third intermediate in the aqueous oxidation of the In-N bond of In(OH)2(H2O)-NH2 (a cluster model of InN) by Br2, 3 further explicit waters, etchant at 1 mol/L, multistep oxidation; at this point: with the bond whole and a new group other than water on the metal after the oxidant has split / ωB97M-V/SMD//B3LYP-D4 / In–N(leaving group) Wiberg bond index 0.26 / IAO partial charge of the central In 1.38 e / partial charge on the leaving nitrogen from intrinsic atomic orbital analysis -0.69 e / Wiberg index of the In–Br bond just formed 0.79